First-principles data

cesium lithium fluoride CsLi₃F₄ (space group Pm3̄m)
functional: PBE
volume: 17.2 Å³ per atom